Cu3Co7 (space group P3m1, #156), Li_Cu (site 1 of 3), 8.33% Li | DFT (r2SCAN) | lattice constant a 2.477 angstrom | unit cell dimension c 20.53 angstrom | ⟨d⟩ from the doped site to its 12 NNs 2.520 angstrom | per-atom volume change ΔV/V0 0.019 %
WMoTe3Se, sheet | TPSS (remark: doubtful) | ionization energy 4.74 eV
Pt9YMg2 (space group P4/mmm, #123), Ca_Mg, 1 in 4 | PET-MAD-S 1.6 (machine-learned potential) | substitutional energy 0.04 eV
NiScMg (space group P4/mmm, #123), (1 1 0) facet, 9.0 Å film | DFT-LDA | electron work function 3.73 eV
WZrMn2O8 (space group Cmmm, #65), (0 1 0) facet, 10.5 Å film | PBEsol+DMFT (remark: not the ground state) | highest long-lived on-site d-electron moment in the paramagnetic (PM) phase 3.914 Bohr magnetons | instantaneous d-shell moment (maximum over sites) 3.991 Bohr magnetons
HfRh3Ge2 (space group P63/mmc) | PET-MAD-S 1.6 (machine-learned potential) | elastic stiffness c44 72.62 GPa | Hill-averaged Poisson ratio 0.333 | polycrystalline longitudinal sound velocity 4.858 km/s | shear sound speed (polycrystalline) 2.429 km/s | Debye characteristic temperature from elastic data 327.8 K
Cu2HgSiS4 (space group Pmn21), Sn substituting for Hg, 1 in 4 | DFT (PBEsol) | substitutional energy 0.10 eV
Sn3Ag12Au (space group Amm2, #38), Au_Ag[0] (site 1 of 7), 32-atom cell, from the pure elements | hybrid DFT (HSE06) (remark: doubtful: it includes the strain energy of another functional's geometry) | energy of formation -0.11 eV
CsHS2O7 (space group P-1), (001) surface, 8.6 Å film | HISS+SOC | ionization energy 8.97 eV
TiHf4C2N3 (space group Immm, #71), S_C, 1 in 6 | MACE-MPA-0 (machine-learned potential) | substitutional energy 0.57 eV
AlCuPd2 (space group I4/mmm, #139), (1 0 0) facet, 10.0 Å film | vdW-DF2 | near-Fermi-level density of states (DOS, window half-width ≈ 0.2 eV) 0.374 states/eV per atom
WMoZrO8 (space group Cm, #8) | rSCAN | strong-absorption onset (α = 10 μm⁻¹) 3.662 eV | reflectance at 589 nm 13.89 % | real part of the complex refractive index at 589 nm 2.188 | optical constant k at λ = 589 nm 0.000 | real part of the complex refractive index at 193 nm 2.045 | optical constant k at λ = 193 nm 0.912
ScAsTe (space group Pnma, #62), (0 1 0) facet, 3.9 Å film | r2SCAN+SOC (remark: doubtful: it includes the strain energy of another functional's geometry) | surface formation energy 0.63 J/m2
ZrSHBr (space group R3m, #160), sheet, 1 layer | DFT-LDA | calculated bandgap 1.99 eV
AlPtHf (space group P-62m, #189), (10-10) facet, 12.3 Å film | vdW-DF2 | electron work function 4.36 eV
SnGaIr2Ba (space group P4/nmm, #129), v_Ga[0], 30-atom cell, from the pure elements | DFT (r2SCAN) | energy of formation 2.34 eV
Au2Cs3I (space group P4/mmm, #123), v_Au[0], 24-atom cell | MS-B86bl | total spin moment per cell 0.904 Bohr magnetons | largest local spin magnetic moment μ_spin 0.009 Bohr magnetons
Rh2AgSi (space group P4/mmm), (110) surface, 6.1 Å film | r2SCAN+SOC | electron work function 4.90 eV
tellurium tetraiodide (TeI4) (space group P-1, #2), Sb_Te, 1 in 6 | HSE06+D3(BJ) (remark: doubtful: it includes the strain energy of another functional's geometry) | substitutional energy -0.10 eV
In2Ni5Co (space group I4/mmm, #139) | hybrid DFT (HSE06) (remark: doubtful: it includes the strain energy of another functional's geometry) | formation energy -0.07 eV/atom
Cu3NiLa3 (space group C2/m, #12) | hybrid DFT (HSE06) (remark: doubtful: it includes the strain energy of another functional's geometry) | formation energy -0.22 eV/atom
LaZr2Sn (space group Cmcm), (001) surface, 6.6 Å film | DFT (r2SCAN) (remark: doubtful: it includes the strain energy of another functional's geometry) | surface formation energy 1.38 J/m2
In2Ni3Se2 shandite, Te_Se, 1 in 8 | r2SCAN+SOC | substitutional energy 0.88 eV
Sr2MoAlO6 (space group Fm-3m), neutral Sr vacancy, 40-atom cell, from the pure elements | r2SCAN+rVV10 (remark: doubtful: it includes the strain energy of another functional's geometry) | energy of formation 4.99 eV